Computed values

formula & system & functional & remark & result \\
\hline
SiGe (F-43m) with Tl on 3.12% of the Ge sites (7.3×10²⁰ cm⁻³) & ordered alloy, periodic array of neutral dopants, at the undoped r2SCAN lattice, no spin-orbit coupling & HSE06 on r2SCAN geometries & this method missed its lab check & optical effective mass of the undoped host at the same hole concentration in the rigid-band approximation 0.323 m0; unscreened free-carrier plasma energy from rigid emptying of the undoped host's valence bands to the same hole concentration 1.77 eV \\
Si$_{3}$Ge (P-4m2) with a substitutional In concentration of 3.8×10²⁰/cm³ (1.04% of Si lattice sites) & ordered alloy, periodic array of neutral dopants, site beside 2 Si and 2 Ge, at the undoped r2SCAN lattice, site symmetry mm2, no spin-orbit coupling & TASK on r2SCAN geometries & the same calculation in HSE06 missed its lab check; another form is close in energy, and other methods may prefer it & optical effective mass of the undoped host at the same hole concentration in the rigid-band approximation 0.295 m0; unscreened free-carrier plasma energy from rigid emptying of the undoped host's valence bands to the same hole concentration 1.33 eV \\
2H-MoS2 (P63/mmc) with Nb on 4.17% of the Mo sites (7.7×10²⁰ cm⁻³) & bulk layered crystal, periodic array of neutral dopants, at the undoped r2SCAN+rVV10 lattice, no spin-orbit coupling & HSE06 on r2SCAN+rVV10 geometries & this method missed its lab check & optical effective mass of the undoped host at the same hole concentration in the rigid-band approximation 0.802 m0; unscreened free-carrier plasma energy from rigid emptying of the undoped host's valence bands to the same hole concentration 1.15 eV \\
Si$_{3}$Ge (P-4m2) with a substitutional Bi concentration of 7.5×10²⁰/cm³ (2.08% of Si lattice sites) & ordered alloy, periodic array of neutral dopants, site beside 2 Si and 2 Ge, at the undoped r2SCAN lattice, site symmetry mm2, no spin-orbit coupling & TASK on r2SCAN geometries & the same calculation in HSE06 missed its lab check; another form is close in energy, and other methods may prefer it & optical effective mass m*$_{opt}$ from rigidly filling the undoped host's conduction band with as many electrons 0.433 m0; unscreened plasma frequency ħω_p (rigid-band model of the undoped host, same electron density) 1.55 eV \\
3C-SiC (F-43m) with B on 6.25% of the C sites (3.0×10²¹ cm⁻³) & periodic array of neutral dopants, at the undoped r2SCAN lattice, no spin-orbit coupling & LAK on r2SCAN geometries & the same calculation in HSE06 missed its lab check & optical effective mass of the undoped host at the same hole concentration in the rigid-band approximation 0.736 m0; unscreened free-carrier plasma energy from rigid emptying of the undoped host's valence bands to the same hole concentration 2.38 eV \\
diamond-structure Si (Fd-3m) in which As replaces 0.463% of the atoms (N_As = 2.3×10²⁰ cm⁻³) & periodic neutral impurities, r2SCAN lattice of the undoped host, spin-orbit coupling neglected & r2SCAN meta-GGA & the same calculation in HSE06 missed its lab check & optical effective mass m*$_{opt}$ from rigidly filling the undoped host's conduction band with as many electrons 0.308 m0; unscreened plasma frequency ħω_p (rigid-band model of the undoped host, same electron density) 1.01 eV \\
SiGe (space group F-43m) doped with 2.2×10²⁰ cm⁻³ Bi occupying 0.926% of the Si sublattice & chemically ordered alloy, periodic neutral impurities, r2SCAN lattice of the undoped host, spin-orbit coupling neglected & LAK on r2SCAN geometries & the same calculation in HSE06 missed its lab check & optical effective mass m*$_{opt}$ from rigidly filling the undoped host's conduction band with as many electrons 0.319 m0; unscreened plasma frequency ħω_p (rigid-band model of the undoped host, same electron density) 0.968 eV \\
Sb-doped 3C-SiC (F-43m) with 3.7% of the Si sites substituted (1.8×10²¹ cm⁻³) & periodic neutral impurities, r2SCAN lattice of the undoped host, spin-orbit coupling neglected & r2SCAN meta-GGA & the same calculation in HSE06 missed its lab check & optical effective mass m*$_{opt}$ from rigidly filling the undoped host's conduction band with as many electrons 0.381 m0; unscreened plasma frequency ħω_p (rigid-band model of the undoped host, same electron density) 2.55 eV \\